Cd2AsI (P3m1), sheet, 1 layer
functional: DFT-LDA
formation energy from the elements: -0.26 eV/atom